Ga6AsP5 (space group R3) was studied in PET-OMAD-S (machine-learned potential) (remark: without LO-TO splitting), where its maximum zone-center phonon frequency (no LO-TO splitting) equals 364 cm-1. Within DFT-PBEsol, Ca2SbH (space group P4/nmm) is found to have an elastic stiffness c13 of 16.35 GPa, an elastic stiffness c33 of 119.0 GPa, an elastic stiffness c44 of 25.63 GPa, a Poisson's ratio (Hill) of 0.204, a longitudinal sound velocity v_l (polycrystalline) of 4.852 km/s and a transverse wave speed c_T in a polycrystalline solid of 2.960 km/s. Sr2Mn4Si3Ge (space group Amm2) (at 2 GPa) was studied in PBEsol+DMFT, where its largest long-lived d-shell local moment in the paramagnetic state equals 2.017 Bohr magnetons and its max. instantaneous d moment equals 2.660 Bohr magnetons. MnFe6Al5 (space group Cmmm) was studied in DFT-PBEsol, where its longest Mn–neighbour distance in the first coordination sphere equals 2.433 Å. KTlZn2P2 (space group P-3m1) (on the lattice of RbTlZn2P2) was studied in PET-OMat-S (machine-learned potential), where its Voigt–Reuss–Hill shear modulus equals 18.71 GPa, its Young's modulus (Voigt–Reuss–Hill average) equals 47.23 GPa, its elastic stiffness c11 equals 95.06 GPa, its elastic stiffness c12 equals 30.40 GPa, its elastic stiffness c13 equals 11.94 GPa and its elastic stiffness c33 equals 37.34 GPa. Within PET-MAD-S 1.6 (machine-learned potential), CdSiN2 (space group P-6m2) (remark: doubtful: it includes the strain energy of another functional's geometry) is found to have a heat of formation of 0.97 eV atom⁻¹. TaPtSi (space group Pnma) (-0.75% biaxial strain in the (001) plane) was studied in r2SCAN+D3(BJ)-ATM+SOC, where its cell volume per atom equals 14.8 Å3/atom. CaLaAgSSe2 (space group Cmcm) was studied in DFT-HSE06, where its computed energy band gap equals 2.14 eV.